Calculated properties

When the metathesis reaction HfF4 + Al(C2H5)3 → Hf(C2H5)F3 + Al(C2H5)2F in the gas phase is calculated with transition-state theory with Eckart tunneling on PBE0-D3(BJ)//ωB97X-D3(BJ) (remark: not checked against measurements; one step's saddle wasn't found in DFT; overstated, as the saddle lies below the reactants; the pair may be trapped as a complex), the log₁₀ of the second-order rate constant (cm³ molecule⁻¹ s⁻¹) in the infinite-pressure limit at 100 °C is -10.0, the log₁₀ of the second-order rate constant (cm³ molecule⁻¹ s⁻¹) in the infinite-pressure limit at 200 °C is -10.3, the log₁₀ of the second-order rate constant (cm³ molecule⁻¹ s⁻¹) in the infinite-pressure limit at 300 °C is -11.0 and the log₁₀ of the second-order rate constant (cm³ molecule⁻¹ s⁻¹) in the infinite-pressure limit at 400 °C is -11.5.
We ran optB88-vdW//rev-vdW-DF2 on the reaction Hdmap* → dmap* + H* on Al-terminated θ-CuAl2(001) (Hdmap: 1-dimethylamino-2-propanol, dmap: 1-dimethylamino-2-propoxide) (remark: the same calculation in rev-vdW-DF2 missed its lab check) and found that its activation energy from the adsorbed reactant is 0.22 eV and its energy of the activated complex relative to the reactant in the gas phase is -1.12 eV.
We ran r²SCAN on the F-vacancy pair (F_O–V_O) in rutile GeO2 (No. 136) (in its lowest form at each charge) (remark: the pair may not be bound; not checked against measurements) and found that its lowest principal value of the elastic dipole tensor for q = +3, E_F = E_VBM (positive = expansive) is -7.4 eV, its P_2 (principal elastic dipole components ordered P_1 ≤ P_2 ≤ P_3, positive = expansive), q = +3, E_F = E_VBM is 10.7 eV and its highest principal component of the elastic dipole tensor, P_max (charge state +3, Fermi level at the valence band maximum, positive for expansion of the host) is 25.1 eV.
When the reaction Ge-H* + Ru(tmm)(CO)3 → Ge-Ru(CO)3(tmm·H)* (Ru(tmm)(CO)3 = tricarbonyl(trimethylenemethane)ruthenium) on Si0.5Ge0.5(100)-(2×1) slab with one H adsorbed on each atom of the surface dimers (1.22 nm² cell) is calculated with optB88-vdW//r2SCAN+rVV10 (remark: r2SCAN+rVV10 missed its lab check on barriers; from a constrained structure, not a true saddle; one random arrangement of the alloy), the ΔE‡ (from the adsorbed state) is 1.30 eV and the transition-state energy referenced to the reactants at infinite separation is 0.75 eV.